We ran r2SCAN+rVV10 on a short-circuited TiN(111)/ZrO₂(001)/TiN(111) capacitor with a polar Pca2_1 film and Ti-terminated electrodes (8 cation planes thick, rock-salt TiN strained to fit the film, abrupt single-domain model, polarization counted from cubic fluorite, with 1/2 O added for each outermost cation at its top interface, polarized toward the top interface, planes counted from the interface that the polarization points away from) (remark: not checked against measurements) and found that its average atoms-in-molecules (AIM) charge per cation in cation layer 7 is 2.54 e and its average atoms-in-molecules (AIM) charge per cation in cation layer 8 is 2.29 e.
We ran r2SCAN+rVV10 on a wurtzite Al₀.₈₆Sc₀.₁₄N(0001) film sandwiched between Ta-terminated TaN(111) electrodes under short-circuit conditions (monodomain layer 8 cation planes thick, lower-fraction cation ordered into zigzag chains, abrupt junctions, B1-phase TaN strained to be commensurate with the layer, plane index rising toward the interface P points to) (remark: not checked against measurements; an electrode reconstructed) and found that its average atoms-in-molecules (AIM) charge per cation in cation layer 7 is 2.32 e and its average atoms-in-molecules (AIM) charge per cation in cation layer 8 is 2.09 e.
When a short-circuited IrO₂(100)/Hf₀.₅Zr₀.₅O₂(001)/IrO₂(100) capacitor with a polar Pca2_1 film and O-terminated electrodes (8 cation planes thick, ordered alloy, rutile IrO2 strained to fit the film, abrupt single-domain model, polarization counted from cubic fluorite, with 1/2 N added for each outermost cation at its top interface, polarized toward the top interface, planes counted from the interface that the polarization points away from) is calculated with r2SCAN+rVV10 (remark: not checked against measurements), the average atoms-in-molecules (AIM) charge per cation in cation layer 7 is 2.66 e and the average atoms-in-molecules (AIM) charge per cation in cation layer 8 is 2.60 e.
When a metal-ferroelectric-metal stack of (001)-oriented P4mm BaTiO₃ and Pt(001) electrodes at zero bias (17 cation planes, BaO-terminated, -3% biaxial strain, fcc Pt electrodes strained to the film, abrupt single-domain model, planes numbered from the interface P points away from) is calculated with r2SCAN+rVV10 (remark: not checked against measurements), the average atoms-in-molecules (AIM) charge per cation in cation layer 7 is 1.56 e, the average atoms-in-molecules (AIM) charge per cation in cation layer 8 is 2.26 e, the average atoms-in-molecules (AIM) charge per cation in cation layer 9 is 1.56 e, the average atoms-in-molecules (AIM) charge per cation in cation layer 10 is 2.26 e, the average atoms-in-molecules (AIM) charge per cation in cation layer 11 is 1.56 e and the average atoms-in-molecules (AIM) charge per cation in cation layer 12 is 2.26 e.
When a shorted capacitor of polar (Pca21) Hf0.5Zr0.5O2 (001) between Mo(110) electrodes (8 cation planes thick, ordered alloy, bcc Mo strained to fit the film, abrupt single-domain model, polarization counted from cubic fluorite, with Pt in place of the metal of the electrode's first plane at its top interface, polarized toward the top interface, planes counted from the interface that the polarization points away from) is calculated with r2SCAN+rVV10 (remark: not checked against measurements; an electrode reconstructed), the average atoms-in-molecules (AIM) charge per cation in cation layer 7 is 2.67 e and the average atoms-in-molecules (AIM) charge per cation in cation layer 8 is 2.50 e.